{"compound": "HfO2", "space_group": "Pca21", "system": "Co migration by the interstitial mechanism, path: the lowest for long-range travel along one line, charge 0", "method": "DFT (PBEsol)", "remark": "the supercell may bias an open shell's anisotropy; not checked against measurements", "∂E_m/∂ε_biax in the (001) plane, tensile strain positive [meV/%]": -89, "strain sensitivity of the diffusion (migration) barrier, ∂E_m/∂ε, uniaxial stress along [100], tension positive [meV/%]": -53}
{"compound": "theta-Al2O3", "space_group": "C2/m", "system": "Mn migration by the interstitial mechanism, path: the lowest for long-range travel along one line, charge +2", "method": "HSE06 hybrid DFT", "remark": "the supercell may bias an open shell's anisotropy; not checked against measurements", "∂E_m/∂ε_biax in the (001) plane, tensile strain positive [meV/%]": -96, "strain sensitivity of the diffusion (migration) barrier, ∂E_m/∂ε, uniaxial stress along [100], tension positive [meV/%]": -6}